{"formula": "tetragonal ordered InAs₀.₅P₀.₅", "sg": "P-4m2, no. 115", "xc": "AFQMC on cohesion (with the RPA's size correction)", "auxiliary-field QMC cohesive energy E_coh [eV per atom]": 3.23, "ratio of the correlation contribution to the total cohesive energy [%]": 49}